rock-salt ScP (Fm-3m) / PET-OMat-S (machine-learned potential) / bulk modulus 91 GPa